Within HSE06 on r2SCAN geometries, an O atom (bonded to 1 In, 2 Ga and 1 Zn; 3.81 Å from the defect) at an O vacancy holding one H (charge +1; as H on metal; the missing O was bonded to 2 Ga and 2 Zn; nearest metals Zn at 1.6 Å, Zn at 2.2 Å, Ga at 2.3 Å, Ga at 2.6 Å and Ga at 3.5 Å) in amorphous InGaZnO₄ cooled from the melt at 3 K/ps (remark: such values missed their lab check; a learned potential made the glass) is found to have a quadrupole coupling C_Q of ¹⁷O of -3.30 MHz.